Calculations on the etch step I(g) → I (on the site's own Ge), with none of the surface's bonds parted (the first reaction of I• near the Ge-Ge back bond of (*Ge)3GeI) on Ge(111) with one H bonded to every outermost Ge atom (1.25 nm² cell) with HSE06-D3(BJ)//r2SCAN+rVV10 (remark: not checked against measurements; without the halogen atom's spin-orbit coupling) yield an adsorption energy before reaction (negative if bound) of -0.60 eV.
Calculations on the etch step (*O)3SiF + H2O(g) → (*O)2SiF(OH) + *OH (H2O breaking the Si-O back bond; biaxially strained by +4%) on α-cristobalite SiO2(101) surface with 4.9 single silanols/nm² (1.76 nm² cell) with r2SCAN+rVV10 (remark: not checked against measurements; the reference surface relaxed to a lower form) yield a reactant adsorption energy (negative if bound) of -0.68 eV, a product energy relative to the separated reactants of 0.00 eV and a reaction energy E_rxn of product formation at the best site located, referenced to infinitely separated reactants of -0.22 eV.
Calculations on the ligand transfer F* + HCl → Cl* + HF, which hands Cl to a top Sn atom (originally bonded to 6 F) on SnF4(001) surface (1.65 nm² cell) with RPBE//r2SCAN+rVV10 (remark: not checked against measurements) yield an adsorption energy before reaction (negative if bound) of 0.18 eV and a net reaction energy including product desorption, relative to the separated reactants of -0.20 eV.
Calculations on the reaction OH* + H2O2 → OOH* + H2O (surface group's replacement) on hydroxylated wurtzite ZnO(0001), with 5.6 bridging OH per nm² (1.08 nm² cell) with RPBE//r2SCAN+rVV10 (remark: not checked against measurements; the polar slab has an unscreened field) yield an adsorption energy before reaction (negative if bound) of -0.86 eV.
With RPBE//r2SCAN+rVV10, we obtain for the ligand transfer O* + CCl4 → O-CCl3* + Cl*, which hands Cl to a top Ni atom (originally bonded to 5 O) on clean NiO(100) (1.38 nm² cell) (remark: not checked against measurements) an adsorption energy before reaction (negative if bound) of 0.40 eV and a reaction energy ΔE = E(product) − E(separated reactants), most favorable site found of -0.40 eV.
With r2SCAN+rVV10, we obtain for the reaction CH3(g) + H* → CH4(g) (abstraction by a radical) at a surface Si atom on H-saturated Si(001)-(2×1) surface (2.36 nm² cell) (remark: not checked against measurements) a reactant adsorption energy (negative if bound) of -0.12 eV, an energy of the separated products relative to the separated reactants of -1.17 eV, an energy of the adsorbed products relative to the separated reactants, prior to desorption of -1.30 eV and an energy required to desorb the gaseous product of 0.13 eV.
With ωB97M-V//r2SCAN+rVV10, we obtain for the ligand transfer F* + HBr → Br* + HF, which hands Br to the added Zr atom (originally bonded to 6 F) on (100) surface of β-ZrF4 with one ZrF4 unit added (1.54 nm² cell) (remark: not checked against measurements) an adsorption energy before reaction (negative if bound) of -0.41 eV, a net reaction energy including product desorption, relative to the separated reactants of 0.30 eV, a ΔE_rxn (separated reactants → adsorbed products, before desorption) of -0.26 eV and an energy change on desorption of the gaseous product of 0.56 eV.
Calculations on the etch step (*N)2SiF2 + H(g) → (*N)SiHF2 + *N• (H• breaking the Si-N back bond, from the Si side; once the site has reacted with 1 HF) on a-Si3N4 (4.3 F nm⁻², 4.3 NH nm⁻²) (at a site with one Si that starts bonded to F at 1.58, F at 1.58, N at 1.72 and N at 1.74 Å, whose 1.74 Å bond breaks, 1.16 nm² cell) with RPBE//r2SCAN+rVV10 (remark: not checked against measurements; one patch of a glass that a learned potential made; one site of one small amorphous model; the surface is metastable, as it has a lower form) yield a reactant adsorption energy (negative if bound) of 0.09 eV.
Calculations on the reaction O-H* + AsCl3 → O-AsCl2* + HCl (first ligand exchange) on hydroxylated monoclinic HfO2(-111), with 2.3 terminal OH and 2.3 bridging OH per nm² (1.31 nm² cell) with HSE06-D3(BJ)//r2SCAN+rVV10 (remark: not checked against measurements; includes a rearrangement of the surface; the reference surface relaxed to a lower form; the surface rearranged as it relaxed) yield a reactant adsorption energy (negative if bound) of -1.60 eV.
Calculations on the reaction WCl5 → WCl4* + Cl* (dissociative adsorption) on Co(0001) clean surface (0.84 nm² cell) with rev-vdW-DF2//r2SCAN+rVV10 (remark: not checked against measurements; its electronic state is in doubt) yield an adsorption energy before reaction (negative if bound) of -3.80 eV, a reaction energy from separated reactants to product of -3.89 eV and an E_rxn at the most stable site found (product vs. separated reactants) of -4.27 eV.
With ωB97M-V//r2SCAN+rVV10, we obtain for the ligand transfer F* + B(CH3)3 → CH3* + BF(CH3)2, which hands CH3 to a top In atom (originally bonded to 6 F) on InF3(01-12) surface (1.17 nm² cell) (remark: not checked against measurements) an adsorption energy before reaction (negative if bound) of -0.33 eV, a net reaction energy including product desorption, relative to the separated reactants of 0.00 eV, a ΔE_rxn (separated reactants → adsorbed products, before desorption) of -0.74 eV and an energy change on desorption of the gaseous product of 0.74 eV.
Calculations on the ligand transfer F* + SnCl4 → Cl* + SnFCl3, which hands Cl to a top Hf atom (originally bonded to 6 F) on HfF4(100) surface (1.52 nm² cell) with rev-vdW-DF2//r2SCAN+rVV10 (remark: not checked against measurements) yield an adsorption energy before reaction (negative if bound) of -0.49 eV, a net reaction energy including product desorption, relative to the separated reactants of 0.58 eV, a ΔE_rxn (separated reactants → adsorbed products, before desorption) of -0.07 eV and an energy change on desorption of the gaseous product of 0.66 eV.
With r2SCAN+rVV10, we obtain for the ligand transfer F* + AlCl(CH3)2 → CH3* + AlFCl(CH3), which hands CH3 to a top Ga atom (originally bonded to 3 N and 3 F) on GaN(0001) with 75 % F coverage relative to top-layer Ga (1.40 nm² cell) (remark: not checked against measurements; other bonds change too; the polar slab has an unscreened field) an adsorption energy before reaction (negative if bound) of -3.16 eV, a net reaction energy including product desorption, relative to the separated reactants of -0.82 eV and an energy change on desorption of the gaseous product of 3.65 eV.
Calculations on the ligand transfer Cl* + Hdmae → dmae* + HCl (dmae = 2-dimethylaminoethoxide), which hands dmae to a top Ni atom (originally bonded to 5 Cl) on NiCl2(10-14) surface (1.44 nm² cell) with rev-vdW-DF2//r2SCAN+rVV10 (remark: not checked against measurements) yield an adsorption energy before reaction (negative if bound) of -1.32 eV, a ΔE_rxn (separated reactants → adsorbed products, before desorption) of -0.59 eV and a reaction energy ΔE = E(separated products) − E(separated reactants), lowest-energy surface structure found of -0.58 eV.
Calculations on the reaction O-AlMeCl* + H2O → O-AlCl(OH)* + CH4 (co-reactant's ligand exchange; following O-H* + AlMe2Cl → O-AlMeCl* + CH4; the grafted Al is bonded to two O and one OH of the surface) on hydroxylated m-ZrO2(001) slab carrying 7.5 bridging OH groups per square nanometre (1.07 nm² cell) with HSE06-D3(BJ)//r2SCAN+rVV10 (remark: not checked against measurements) yield a reactant adsorption energy (negative if bound) of -0.96 eV, an energy of the separated products relative to the separated reactants of -1.47 eV, a reaction energy from separated reactants to separated products at the most favorable site found of -1.83 eV, an energy of the adsorbed products relative to the separated reactants, prior to desorption of -1.76 eV and an energy required to desorb the gaseous product of 0.29 eV.
With rev-vdW-DF2//r2SCAN+rVV10, we obtain for the reaction B(C2H5)3(g) → B(C2H5)2* + C2H5* (dissociative adsorption; B(C2H5)2 goes to the N atom and C2H5 to the Al atom) at two bonded surface atoms (bare Al and bare N) on clean (11-20)-oriented AlN surface (1.07 nm² cell) (remark: not checked against measurements) a reactant adsorption energy (negative if bound) of -2.01 eV and a reaction energy ΔE (separated reactants → product) of -1.92 eV.
With ωB97M-V//r2SCAN+rVV10, we obtain for the ligand transfer F* + Hhfac → hfac* + HF, which hands hfac to a top Li atom (originally bonded to 5 F) on LiF(100) surface (1.18 nm² cell) (remark: not checked against measurements) an adsorption energy before reaction (negative if bound) of -0.75 eV and a reaction energy ΔE = E(separated products) − E(separated reactants), lowest-energy surface structure found of 0.61 eV.
Calculations on the reaction Si-H* + InMe3 → Si-InMe2* + CH4 (ligand exchange on a hydrogen-ended surface) on hydrogen-terminated (100) surface of Si0.5Ge0.5 (2×1 reconstruction, one H per dimer atom) (1.22 nm² cell) with ωB97M-V//r2SCAN+rVV10 (remark: not checked against measurements; one random arrangement of the alloy) yield an adsorption energy before reaction (negative if bound) of -0.58 eV, an overall reaction energy, from separated reactants to separated products of -1.19 eV, a ΔE_rxn from the separated reactants to the adsorbed products, prior to desorption of -1.37 eV and a ΔE_des of the gaseous product of 0.17 eV.
With HSE06-D3(BJ)//r2SCAN+rVV10, we obtain for the reaction SiCl2(g) + CH3* → CH2(SiHCl2)* (insertion in a surface bond) at a surface Si atom on otherwise H-terminated 4H-SiC(11-20) (a neighbouring C bears H, 1.07 nm² cell) (remark: not checked against measurements) a reactant adsorption energy (negative if bound) of -0.87 eV and a reaction energy ΔE (separated reactants → product) of -1.97 eV.
With rev-vdW-DF2//r2SCAN+rVV10, we obtain for the reaction Cl(g) + H* → HCl(g) (abstraction by a radical) at a surface C atom on C(001)-(2×1):H (1.01 nm² cell) (remark: not checked against measurements) an adsorption energy before reaction (negative if bound) of -1.00 eV and an overall reaction energy, from separated reactants to separated products of 0.04 eV.
Calculations on the reaction SiCl4 → SiCl3* + Cl* (dissociative adsorption) on Al(111) clean surface (1.10 nm² cell) with RPBE//r2SCAN+rVV10 (remark: not checked against measurements) yield an adsorption energy before reaction (negative if bound) of 0.17 eV, a reaction energy from separated reactants to product of -0.18 eV and an E_rxn at the most stable site found (product vs. separated reactants) of -0.31 eV.
Calculations on the reaction O-H* + Si2Cl6 → O-Si(SiCl3)Cl2* + HCl (first ligand exchange; SiCl3 = trichlorosilyl) on hydroxylated bixbyite Y2O3(111), with 3.1 bridging OH per nm² (1.94 nm² cell) with rev-vdW-DF2//r2SCAN+rVV10 (remark: not checked against measurements) yield an adsorption energy before reaction (negative if bound) of -2.33 eV and a reaction energy at the most stable site found, from separated reactants to separated products of -1.14 eV.
With rev-vdW-DF2//r2SCAN+rVV10, we obtain for the reaction PH3(g) → PH2* + H* (dissociative adsorption; PH2 goes to the In atom and H to the As atom) at a threefold atom at the trench's edge and the dimer atom that it bears (bare In and bare As) on InAs(001)-β2(2×4), clean (2.96 nm² cell) (remark: not checked against measurements) an adsorption energy before reaction (negative if bound) of -0.53 eV and a reaction energy from separated reactants to product of -0.41 eV.
With HSE06-D3(BJ)//r2SCAN+rVV10, we obtain for the etch step (*NH)(*O)Si(OH)2 + H2O(g) → (*NH)Si(OH)3 + *OH (H2O breaking the Si-O back bond, with a neighbouring group of the surface as the proton's relay; once the site has reacted with 1 H2O) on amorphous Si2N2O terminated with 1.7 NH2, 3.4 OH and 3.4 NH groups per nm² (at the Si that starts bonded to O at 1.62, O at 1.63, O at 1.66 and N at 1.71 Å, whose 1.66 Å bond breaks, 1.18 nm² cell) (remark: not checked against measurements; one patch of a glass that a learned potential made; one site of one small amorphous model; the surface is metastable, as it has a lower form) a reactant adsorption energy (negative if bound) of -0.73 eV and a reaction energy E_rxn of product formation at the best site located, referenced to infinitely separated reactants of -0.16 eV.